[GGA-PBE] Bi2Se3, sheet, in-plane strain: +2%, biaxial (remark: without LO-TO splitting): highest Γ-point phonon frequency = 166 cm⁻¹
[DFT-LDA] orthorhombic Mo2VReS8 (space group Pmm2), biaxial ε_∥ = +2.4%, (010) plane: electronic density of states near the Fermi level (within about 0.4 eV) = 0.367 states/eV per atom
[GGA-PBEsol] cubic AuGaAl (space group F-43m), same cell size and shape as CuGaAl: elastic stiffness c44 = 38.20 GPa, ν (Hill average) = 0.440, aggregate compressional wave velocity V_P = 5.060 km/s, speed of sound (shear waves, polycrystal) = 1.663 km/s, Θ_D (elastic) = 225.1 K
[MACE-MPA-0 (machine-learned potential)] orthorhombic Sr6SnGeO2 (space group Imm2) (remark: without LO-TO splitting): highest Γ-point phonon frequency = 295 cm⁻¹
[GGA-PBEsol] rhombohedral ScInN2 (space group R-3m) (remark: without LO-TO splitting): highest Γ-point phonon frequency = 582 cm⁻¹
[PET-OMat-S (machine-learned potential)] tetragonal W3MoO12 (space group P4/mmm), biaxial ε_∥ = +2%, (110) plane: volume = 14.6 Å^3/atom
[GGA-PBEsol] ZnCd3Se4 (space group P-43m): volume = 26.6 Å^3/atom
[SevenNet-l3i5 (machine-learned potential)] rhombohedral PdFe (space group R-3m) (remark: not the ground state): maximum zone-centre phonon frequency ω_max of the modelled cell = 537.8 cm⁻¹
[GGA-PBEsol] monoclinic Ni5Ge2Si3 (space group C2/m): ΔE_f = -0.32 eV atom⁻¹
[r2SCAN meta-GGA] orthorhombic CdZnSnO4 (space group Imma) (remark: doubtful: it includes the strain energy of another functional's geometry): ΔE_f = -1.51 eV atom⁻¹
[GGA-PBE] cubic CsRbPtCl6 (space group F-43m), pressure: 1.5 GPa: unit-cell parameter a = 10.03 angstrom, calculated density = 4.128 g/cm^3, average nearest-neighbor distance = 2.613 angstrom, shortest Cs–X distance (X in the first shell) = 3.548 angstrom, maximum distance from Cs to its first-shell neighbors = 3.548 angstrom, dilatation ΔV/V = -10.29 %
[GGA-PBEsol] trigonal Mo2Pt3 (space group P-3m1): ΔE_f = 0.07 eV atom⁻¹
[GGA-PBE] C15 CaIr2 (space group Fd-3m): calculated density = 12.94 g/cm^3, average nearest-neighbor distance = 2.835 angstrom, unit-cell parameter a = 7.582 angstrom, avg. NN distance at the Ca site (16 neighbors) = 3.178 angstrom [measured: a = 7.545 Å (C15)]
[GGA-PBEsol] Cs2LiLaF6 (space group Fm-3m): ΔE_f = -3.30 eV atom⁻¹
[SevenNet-l3i5 (machine-learned potential)] Mg10TlGa (space group C2), -1.5% biaxial strain in the (001) plane: total energy per atom referenced to zero strain = 1.224 meV per atom, average in-plane stress (σ_xx + σ_yy)/2 (tensile > 0) = -0.581 GPa
[GGA-PBE] rhombohedral InGaO3 (space group R-3): unit-cell parameter a = 5.298 angstrom, c-axis length = 14.30 angstrom, calculated density = 6.666 g/cm^3, average nearest-neighbor distance = 2.010 angstrom, shortest Ga–X distance (X in the first shell) = 1.980 angstrom, maximum distance from Ga to its first-shell neighbors = 2.095 angstrom